First-principles data

Ga3Al3As4Sb2 [Pmm2, no. 25], neutral Ga interstitial, 24-atom host supercell, chemical potentials taken from the elemental phases; r2SCAN-L; defect formation energy: 2.5 eV
TaNb7As2P6 [Cm], neutral Nb vacancy (site 2 of 7), 32-atom cell, from the pure elements; MACE-MPA-0 (machine-learned potential); defect formation energy: 2.7 eV
Ba4SbS2 [P2_1/m, no. 11], neutral Ba interstitial, 28-atom host supercell, chemical potentials taken from the elemental phases; HSE06 (remark: doubtful: it includes the strain energy of another functional's geometry); defect formation energy: 2.2 eV
Pt2PdNi9 [P4/mmm, no. 123], neutral Ni monovacancy (site 4 of 4), 48-atom host supercell, chemical potentials taken from the elemental phases; PET-OMat-S (machine-learned potential); defect formation energy: 1.3 eV
Ba3Ge2Te6 [I4/mmm, no. 139], neutral N at an interstitial site, 33-atom host supercell, chemical potentials taken from the elemental phases; PBEsol; defect formation energy: 1.5 eV
AgSn2GeAs4 [I-42m, no. 121], neutral Ge on the Sn site, 32-atom host supercell, chemical potentials taken from the elemental phases; r²SCAN; defect formation energy: 0.2 eV
NaNpCO5 [Pmn2_1, no. 31], neutral O monovacancy (site 3 of 4), 32-atom host supercell, chemical potentials taken from the elemental phases; HSE06 (remark: doubtful: it includes the strain energy of another functional's geometry); defect formation energy: 4.8 eV
MgCoZn11 [P-1], neutral Zn vacancy (next to 1 Co, 1 Mg and 12 Zn), 26-atom cell, from the pure elements; AM05 (remark: doubtful: it includes the strain energy of another functional's geometry); defect formation energy: 0.7 eV